crystal, case, theory, remark, barrier height [eV]
amorphous SiO₂ with 4.1×10¹⁴ OH/cm², "reaction C3H9OSi* + H* → C3H10OSi at a full inhibitor layer of (dimethylamino)trimethylsilane (bound by SiMe3(NMe2) + H* → SiC3H9* + C2H7N; 2.8 per nm²), surface cell area 1.45 nm²", optB88-vdW//r2SCAN+rVV10, r2SCAN+rVV10 missed its lab check on layers' densities and losses; a lower path may exist; an unconfirmed saddle; one patch of a glass that a learned potential made; the slab has a lower form, 1.46